Crystal  Functional  Result
orthorhombic TiSi(210)/hexagonal AlN(10-10)  r2SCAN+rVV10  shortest nearest-neighbour distance across the interface 1.83 Å; interface dipole 0.508 eV
hexagonal AuSn(10-11)/trigonal MgI2(0001)  r2SCAN+rVV10  shortest nearest-neighbour distance across the interface 3.09 Å; interface dipole 0.599 eV
tetragonal CoPt(001)/cubic SrS(100)  r2SCAN+rVV10  shortest nearest-neighbour distance across the interface 2.56 Å; interface dipole 2.14 eV
cubic CoSi2(110)/t-ZrO2(100), fit 2  r2SCAN+rVV10  shortest nearest-neighbour distance across the interface 1.72 Å; interface dipole 2.05 eV
rhombohedral Sb(0001)/tetragonal PbF4(001)  r2SCAN+rVV10  shortest nearest-neighbour distance across the interface 1.93 Å; interface dipole -4.22 eV
Fe2P-type Pd2Si(10-10)/monoclinic V2O5(001)  r2SCAN+rVV10  shortest nearest-neighbour distance across the interface 1.64 Å; interface dipole -2.56 eV
Pm-3m Ti3AlN(100) on P42/mnm SnO2(100), fit 3  r2SCAN+rVV10  shortest nearest-neighbour distance across the interface 1.79 Å; interface dipole -2.11 eV
cubic ZnS(100)/orthorhombic SrBi2Ta2O9(100)  r2SCAN+rVV10  shortest nearest-neighbour distance across the interface 1.97 Å
hexagonal Ti(0001)/orthorhombic PbBr2(001)  r2SCAN+rVV10  shortest nearest-neighbour distance across the interface 2.54 Å; interface dipole 0.668 eV
cubic RuAl(100)/tetragonal ThOS(001)  r2SCAN+rVV10  shortest nearest-neighbour distance across the interface 2.18 Å; interface dipole -0.583 eV